Calculated properties

Compound; Space group; Functional; Conduction-band effective mass [m_e]
C₁₂H₁₂Br₄O₂; C2/c; r2SCAN+rVV10; 9.30
KZrPS₅; C2/m; r2SCAN+rVV10; 1.60
Li₂ScReN₄; I2₁2₁2₁; r²SCAN; 1.30
AuTiF₆; P1̄; r2SCAN+U+rVV10; 13.00
CaWO₄; Cmc2₁; r²SCAN; 1.50
PbSe₂; Pa3̄; r2SCAN+rVV10; 0.85
Rb₂KCrOF₅; Fmm2; r2SCAN+U; 10.00
NaTlZn₂F₆; P4/mmm; r²SCAN; 0.61
Cs₂LiBi; Cmcm; r2SCAN+rVV10; 0.20
NpO2Br; P21/m; r2SCAN+rVV10; 4.10
Cs2Li2SnCl6; C2/m; r2SCAN+rVV10; 0.88
Ca3Fe6Sn2O16; Pm; r2SCAN+U; 2.80
SrPb₂O₂Br₂; C2/m; r2SCAN+rVV10; 0.56
NaSr₃BiO₆; R3̄c; r²SCAN; 0.52
Li₂MnV(PO₄)₂; P2₁/m; r2SCAN+U; 0.61
K₆MnSe₄; P6₃mc; r2SCAN+rVV10; 0.41